Calculated properties

SiO₂ in non-crystalline form, one CH4 molecule, at one cell's lowest site, centred 3.51 Å from the nearest atom of the undisturbed glass, closest contact H to O 2.87 Å, at rest; r2SCAN+rVV10 (remark: a learned potential made the glass); ω_harm of the guest (7th highest mode, fixed host) 1310 cm⁻¹; ω_harm of the guest (8th highest mode, fixed host) 1310 cm⁻¹; ω_harm of the guest (9th highest mode, fixed host) 1300 cm⁻¹; ω_harm of the guest (10th highest mode, fixed host) 150 cm⁻¹; ω_harm of the guest (11th highest mode, fixed host) 70 cm⁻¹